Task: estimate the HSE06 result for La5ZnPb3 (space group P63/mcm) (+1.6% biaxial strain in the (0001) plane).
Answer: density of states within about 0.4 eV of the Fermi level 0.832 states/eV per atom

Task: estimate the r2SCAN result for TaTi3Co12 (space group Immm, No. 71) (at 3 GPa) (remark: doubtful).
Answer: density of states within about 0.4 eV of the Fermi level 0.801 states/eV per atom, spin polarisation near the Fermi level -66.59 % and largest spin moment on one atom 1.553 μB

In experiments on Mn0.50Zn0.50 (alloy, β1, CsCl type, Pm-3m), the ordered moment is 3.4 μB (for Mn, canted, total Mn moment, neutron diffraction).
Q: What does LDA give for MnZn (space group P4/mmm, No. 123) (spins parallel)?
A: The density of states within about 0.4 eV of the Fermi level is 0.830 states/eV per atom, the spin polarisation near the Fermi level is -25.27 % and the largest spin moment on one atom is 2.672 μB.

Q: What does LDA give for MgPd4O8 (space group R-3m, No. 166) (remark: doubtful: the cells may differ in a second way, such as a distortion that only some of them made, so their differences needn't come from the stated change)?
A: The density of states within about 0.4 eV of the Fermi level is 0.618 states/eV per atom.

Task: estimate the AM05 result for Mg2CrN3 (space group C2/c, No. 15).
Answer: density of states within about 0.4 eV of the Fermi level 0.289 states/eV per atom, spin polarisation near the Fermi level 91.79 % and largest spin moment on one atom 1.102 μB

Task: estimate the HSE12s result for V2RuIrRh8 (space group C2/m).
Answer: density of states within about 0.4 eV of the Fermi level 0.597 states/eV per atom

Task: estimate the BEEF-vdW result for LaY3Zn3Ga (space group R3m, No. 160) (R3m order with 50% unlike pairs).
Answer: density of states within about 0.4 eV of the Fermi level 0.870 states/eV per atom

Q: What does r2SCAN give for C4N5S3 (space group P-1, No. 2) (at 4.5 GPa)?
A: The density of states within about 0.4 eV of the Fermi level is 0.143 states/eV per atom.

Q: What does r2SCAN give for Ti2Co3Zn (space group P-3m1, No. 164)?
A: The density of states within about 0.4 eV of the Fermi level is 0.763 states/eV per atom.

Q: What does LDA give for VSn4S6Se4 (space group P3m1, No. 156)?
A: The density of states within about 0.4 eV of the Fermi level is 0.279 states/eV per atom, the spin polarisation near the Fermi level is 61.07 % and the largest spin moment on one atom is 1.500 μB.

Q: What does PBEsol give for CrAl4 (space group I4/m, No. 87) (spins alternating (110) planes) (remark: doubtful: differences from other cells or methods may come from unequal k-meshes, smearings or other settings)?
A: The density of states within about 0.4 eV of the Fermi level is 0.519 states/eV per atom, the spin polarisation near the Fermi level is -8.95 %, the largest spin moment on one atom is 0.434 μB and the energy relative to the ferromagnetic start is -0.03 meV per Cr atom.

Task: estimate the HISS result for CaY2Au2AgIn3 (space group Cm, No. 8).
Answer: density of states within about 0.4 eV of the Fermi level 0.358 states/eV per atom

Task: estimate the PBEsol result for Ti8FeCo3In4 (space group P1, No. 1) (at 12 GPa).
Answer: density of states within about 0.4 eV of the Fermi level 0.889 states/eV per atom

Task: estimate the HLE17 result for 4Hc-TaSe2 (space group P6_3mc, No. 186).
Answer: density of states within about 0.4 eV of the Fermi level 0.709 states/eV per atom

Task: estimate the SCAN+rVV10 result for Cu2ZnPbS4 (space group Ama2, No. 40) (on the lattice of Cu2ZnGeS4).
Answer: density of states within about 0.4 eV of the Fermi level 0.246 states/eV per atom

Q: What does PBEsol give for Ni3GeS4 (space group Amm2, No. 38)?
A: The density of states within about 0.4 eV of the Fermi level is 0.742 states/eV per atom and the energy relative to the I-42m order is 26.21 meV/atom.